At the r2SCAN ΔSCF on r2SCAN+rVV10 geometries level, a surface Ta atom (bonded to 5 N, and to F of the adsorbate; 0.6 Å below the adsorbate-free surface's top heavy atom; one of 2 alike) beside intact adsorbed BF3 on clean cubic TaN(100) in a distorted geometry (0.65 nm⁻² coverage) (remark: its lab check passed, but had no case like this; the thin slab distorts; the surface is metastable, as it has a lower form; the slab is probably too thin, so it may be 0.4 eV off) shows a Ta 4f7/2 chemical shift referenced to the substrate's own Ta 4f7/2 line of -0.07 eV, an initial-state part of BE(Ta 4f7/2) − BE(substrate Ta 4f7/2) of -0.19 eV and a final-state contribution to the Ta 4f7/2 core-level shift relative to the substrate peak of 0.12 eV.